Calculated properties

initially bare W(110), then modified (added O: 3.5 per nm²), recoil ejection of W from the surface, kick along the outward normal to the W atom, which has 10 W-W and 1 W-O bonds to the surface and lies 1.15 Å below the highest atom, 0.85 nm² cell at 0 K, one trajectory after a recoil of 12.17 eV | r²SCAN molecular dynamics | magnetization integrated over the atomic spheres of the W at 15.54 fs 0.00 μ_B | magnetization integrated over the atomic spheres of the W at 32.35 fs 1.16 μ_B | magnetization integrated over the atomic spheres of the W at 47.31 fs 2.20 μ_B | magnetization integrated over the atomic spheres of the W at 68.31 fs 3.02 μ_B | magnetization integrated over the atomic spheres of the W at 89.31 fs 3.42 μ_B | magnetization integrated over the atomic spheres of the W at 116.31 fs 3.72 μ_B